Computed values

compound; space group; case; method; remark; result
Ni(CO)4 adsorbed on Al/Ni-terminated NiAl(110) precovered with 2.1 C2H5 per nm²; -; 0.94 nm² cell; RPBE//rev-vdW-DF2; "the same calculation in rev-vdW-DF2 missed its lab check on clean surfaces; an adsorbed state may be short-lived"; Ead (negative = bound) 0.09 eV
dissociation of gas-phase MoOCl2⁺ into MoCl2⁺ and O; -; -; ωB97M-V//ωB97X-D3(BJ); not checked against measurements; E_diss at 0 K 5.87 eV
gaseous RuCpMe(CO)2⁻; -; doublet, anion of: dicarbonyl(cyclopentadienyl)(methyl)ruthenium; ωB97X-D3(BJ); -; "shortest Ru–C bond length (central atom to ligand) 1.806 Å; longest Ru(center)–C(ligand) distance 2.393 Å; narrowest C–Ru–C angle 86 deg; widest C–Ru–C angle 93 deg; minimum C–Ru–Cp angle 121 deg; C-Ru-Cp angle (max.) 132 deg"
CO2* decomposition into CO* and O* on ruthenium (0001) precovered with 9.8 CO nm⁻²; -; A = 1.02 nm²; RPBE//rev-vdW-DF2; "the barrier may be too high, as the path starts above the reactants' lowest state; any barrier to entering the layer is left out"; energy of the activated complex relative to the reactant in the gas phase 1.49 eV
Ni diffusion along the Σ3(111)[1-10] symmetric tilt GB in bcc W; -; -; DFT-r2SCAN; this method missed its lab check; segregation energy relative to the most stable site in bulk W (negative = favourable) -2.06 eV
alpha-GaN; -; strontium-for-gallium substitution, most favourable atomic arrangement for each defect charge; DD-r2SCAN; not checked against measurements; "trap level Et − Ev (0/-) 1.08 eV; pressure coefficient of ε(0/-1) − EV 1 meV/GPa; pressure derivative of the (0/-1) level depth below the conduction-band minimum 37 meV/GPa"
CoO adsorbed on the Co(0001) surface; -; -; detailed balance with unit sticking on optB88-vdW//rev-vdW-DF2; the same calculation in rev-vdW-DF2 missed its lab check on binding energies; "lg(k_des/s⁻¹) at T = 200 °C -30.1; lg(k_des/s⁻¹) at T = 300 °C -21.9; lg(k_des/s⁻¹) at T = 400 °C -16.2"
hydroxylated monoclinic ZrO2(-111) facet bearing 4.5 bridging OH groups per square nanometer; -; reaction OH* + aniline → NHPh* + H2O, at a gas pressure of 10 Pa, in a 1.33 nm² simulation cell; transition-state theory on HSE06-D3(BJ)//r2SCAN+rVV10; not checked against measurements; "−kB d ln k_des/d(1/T) of the gaseous product at 250 °C 1.14 eV; log10 of the first-order rate constant for desorption of the gaseous product in s⁻¹ at 250 °C 5.9"
gaseous C2F5CH=CH2; -; name: 3,3,4,4,4-pentafluoro-1-butene; binary-encounter-Bethe (BEB) theory on Hartree-Fock orbitals with an ωB97M-V threshold; -; maximum total electron-impact ionization cross section 11.2 Å²
low-density a-InGaZnO4 model with ρ = 5.53 g·cm⁻³; -; "In atom (neighbours O at 2.06, 2.08, 2.08 and 2.09 Å; nearest metal In at 3.16 Å; 2.26 Å from the defect) at an O vacancy (charge +2; the missing O was bonded to 1 In, 1 Ga and 1 Zn; nearest metals Ga at 2.0 Å, Zn at 2.1 Å, In at 2.3 Å, Ga at 2.6 Å and Ga at 3.3 Å)"; HSE06 on r2SCAN geometries; "such values missed their lab check, which had only other elements; a learned potential made the glass; includes a lasting rearrangement of the glass"; "¹¹⁵In nuclear quadrupole coupling constant (C_Q) 320 MHz; ηQ 0.32"
breakdown of SiH2N(CH3)2 already adsorbed on molybdenum (110) into N(CH3)2* and SiH2*; -; -; r2SCAN+rVV10//rev-vdW-DF2; not checked against measurements; ΔrE for separately adsorbed species -0.35 eV
dissociative electron ionisation of an isolated BiF5 molecule into BiF4⁺, atomic fluorine and 2 outgoing electrons; -; -; PBE0-D3(BJ)//ωB97X-D3(BJ); not checked against measurements; 0 K thermochemical threshold energy 13.72 eV
CH3NHCHC adsorbed on the Ni(111) surface; -; -; optB88-vdW//rev-vdW-DF2; the same calculation in rev-vdW-DF2 missed its lab check; formation energy relative to CH4(g), NH3(g) and H2(g) 2.89 eV
the gas-phase ion-pair formation e⁻ + NbF5(CO) → NbF4(CO)⁺ + F⁻ + e⁻; -; -; PBE0-D3(BJ)//ωB97X-D3(BJ); not checked against measurements; 0 K thermochemical threshold energy 9.71 eV
C on Te's site in free-standing monolayer 2H-MoTe2; -; -; r2SCAN+rVV10; not checked against measurements; formation energy when neutral (from graphite and solid Te) 2.49 eV
hydroxylated α-Al2O3(0001), with 15.3 bridging OH per nm²; -; "reaction O-H* + O-Co(C5H5)* → (O)2Co* + CpH (later ligand exchange; following O-H* + CoCp2 → O-Co(C5H5)* + CpH; the grafted Co is bonded to one O and two OH of the surface), 1.37 nm² cell"; RPBE//r2SCAN+rVV10; "r2SCAN+rVV10 missed its lab check on barriers; a spin crossing wasn't calculated; the reference surface isn't in its lowest form; the surface rearranged as it relaxed"; "activation barrier relative to the start of the reaction pathway 1.48 eV; reverse activation energy from the adsorbed products 0.75 eV; Ea,overall incl. desorption (largest energy increase from any state to a later one) 1.71 eV"
gas-phase reaction InH2(iPr) → InH2 + iPr; -; -; r2SCAN-D4//PBE0-D3(BJ); not checked against measurements; bond dissociation energy at 298 K (as an enthalpy) 197.0 kJ mol⁻¹
the reaction HN(CH3)2* → N(CH3)2* + H* on Si-terminated Mo5Si3(110); -; -; harmonic transition-state theory on rev-vdW-DF2; this method missed its lab check on barriers; "log10 kf(200 °C) in s⁻¹ 6.4; log10 kf(300 °C) in s⁻¹ 7.6; log10 kf(400 °C) in s⁻¹ 8.5; log₁₀(k_−1/s⁻¹), reverse step, per site with θ = 1 for each reacting adsorbate, T = 300 °C 0.1; reactive sticking coefficient at 300 °C (log10) -0.8"
gas-phase dissociation GeCl2(PMe3)⁺ → GeCl(PMe3)⁺ + Cl; -; -; ωB97M-V//ωB97X-D3(BJ); not checked against measurements; E_diss at 0 K 2.23 eV
the gas-phase reaction Ru(MeCp)2 → Ru(MeCp) + MeCp; -; -; ωB97M-V//PBE0-D3(BJ); "not checked against measurements; unsure, as CCSD(T) disagrees"; reaction enthalpy at 298 K 570.0 kJ mol⁻¹
bare Pt(111); -; reaction HfI4 → HfI3* + I*, 1.07 nm² cell; r2SCAN+rVV10; "not checked against measurements; its electronic state is in doubt"; reaction energy to the adsorbed products relative to the separated reactants (annealed surface) -4.69 eV
GaAs (gallium arsenide); F-43m; Lomer dislocation, Burgers vector 1/2⟨110⟩, line along ⟨110⟩, glide plane (001), core structure: 5/7 ring, dipole array with cores 20 Å apart; DFT-r2SCAN; "not checked against measurements; the crystal between the cell's cores is strongly sheared"; "shortest Ga-As bond length at the Ga core 2.37 Å; maximum Ga–As bond length at the Ga core 2.71 Å; shortest Ga-Ga bond length at the Ga core 2.43 Å; max. Ga-Ga bond length, Ga core 2.44 Å"
alpha-cristobalite SiO2 (101) surface, single silanol coverage 4.9 /nm²; -; "reaction O-Hf(C5H5)(NMe2)2* + MeOH → O-Hf(C5H5)(NMe2)(OMe)* + HNMe2 (co-reactant's ligand exchange; following O-H* + HfCp(NMe2)3 → O-Hf(C5H5)(NMe2)2* + HNMe2; the grafted Hf is bonded to one O of the surface), surface supercell of 1.63 nm²"; RPBE//r2SCAN+rVV10; not checked against measurements; "reactant adsorption energy (negative if bound) -0.26 eV; reaction energy ΔE, separated reactants → separated products -0.84 eV; energy of reaction from isolated reactants to isolated products, at the best site identified -1.02 eV; ΔE_rxn from the separated reactants to the adsorbed products, prior to desorption 0.08 eV; desorption energy of the volatile product -0.92 eV"
dissociation of adsorbed cyclo[C(CH3)(SiI2)CHCHCHCH] into adsorbed MeCp and SiI2 on the Si-terminated (011) surface of PtSi (lattice parameters b < a < c); -; -; harmonic transition-state theory on optB88-vdW//rev-vdW-DF2; the same calculation in rev-vdW-DF2 missed its lab check on barriers; "log10 kf(200 °C) in s⁻¹ -0.3; log10 kf(300 °C) in s⁻¹ 2.2; log10 kf(400 °C) in s⁻¹ 3.9; log₁₀(k_−1/s⁻¹), reverse step, per site with θ = 1 for each reacting adsorbate, T = 300 °C 4.0"
pair of neutral S and Fe atoms in vacuum; -; lowest electronic state found, relative to the separated-atom limit; scalar-relativistic ωB97M-V; not checked against measurements; "interatomic potential at 0.2 Å 7957.4 eV; interatomic potential at 0.25 Å 5039.1 eV; interatomic potential at 0.3 Å 3293.2 eV; interatomic potential at 0.35 Å 2237.1 eV; interatomic potential at 0.4 Å 1562.0 eV; interatomic potential at 0.45 Å 1118.5 eV"
aqueous [SnCl2(OH)4]²⁻; -; octahedral, singlet; B3LYP-D4/C-PCM with 12 explicit outer waters; -; "Sn–Cl bond length (avg.) 2.553 Å; mean Sn–O(hydroxo) distance 2.071 Å; total number of HBs donated to the outer solvating waters 4; number of hydrogen bonds accepted from outer-sphere water molecules 9"
Ga2O3 in the amorphous phase; -; "Ga atom (bonded to 5 O; 3.57 Å from the defect) at interstitial H (charge -1; as H on metal; nearest metals Ga at 1.5 Å, Ga at 2.3 Å, Ga at 3.0 Å, Ga at 3.4 Å and Ga at 3.5 Å)"; DFT-r2SCAN; "not checked against measurements; a learned potential made the glass; usually not the lowest form at this charge; includes a lasting rearrangement of the glass; without the cell's charged background, about 0.2 eV higher per unit of positive charge; with the core hole its sign may differ"; "Ga 1s binding energy shift in the initial-state approximation, relative to the Ga mean in the pristine film -0.28 eV; Ga 1s BE shift (initial state only, same atom, defective minus pristine) -0.17 eV"
layered hexagonal phase of Zn0.67Mg0.33O with yttrium on 4.17% of the cation sites and a compensating cation-vacancy concentration of 2.08% of those sites, constrained to stay flat; -; unstressed, disorder represented by a single Zn29Mg16Y2O48 quasirandom cell; r2SCAN+rVV10; not checked against measurements; relative energy with respect to the wurtzite phase 19.2 meV per formula unit
Cu native-oxide surrogate, Cu2O(100) with 5.6 bridging OH per square nanometer; -; "tetrakis(dimethylamido)hafnium adsorbed on a full inhibitor layer of 3-hexyne (bound by hexyne + H* → C6H11*; 2.8 per nm²), supercell area of 1.43 nm²"; rev-vdW-DF2//r2SCAN+rVV10; not checked against measurements; molecular adsorption energy (negative if bound) -0.49 eV
LaPt2B2C; I4/mmm; at the r2SCAN equilibrium geometry; r2SCAN + Boltzmann transport with a constant relaxation time; this method missed its lab check on Hall coefficients for a constant mean free path; "initial slope dρ_H/dB of the ordinary Hall resistivity for B ∥ a at 295 K (negative if electron-like) -1.01 ×10⁻¹⁰ m³/C; ordinary weak-field Hall coefficient at 295 K with the field along the c axis (negative for electron-like carriers) -2.46 ×10⁻¹⁰ m³/C; ordinary ⟨RH⟩ (295 K, B → 0, orientation average) -1.50 ×10⁻¹⁰ m³/C"
amorphous 5:1:6 indium-gallium-zinc oxide; -; "O atom (bonded to 1 In and 3 Zn; 3.05 Å from the defect) at interstitial H (charge +1; as a hydroxyl; nearest metals Zn at 2.4 Å, Zn at 2.6 Å, In at 2.7 Å, In at 2.9 Å and Zn at 3.0 Å)"; LAK on r2SCAN geometries; "such values missed their lab check; a learned potential made the glass; the sign means little, as η is near 1"; ¹⁷O quadrupolar coupling constant C_Q -1.40 MHz
interstitial oxygen in amorphous gallium zinc oxide (Ga:Zn = 5:1); -; where the defect of charge 0 is a peroxide species, each O coordinated to Ga and Zn, the first at 1.88 and 2.33 Å, the second at 1.96 and 2.05 Å, respectively; HSE06 (relaxed in HSE06); "a learned potential made the glass; not checked against measurements, and a related check on crystals missed; the RPA puts such levels lower in energy; one site in one model"; trap depth Ec − Et (0/2-) 1.33 eV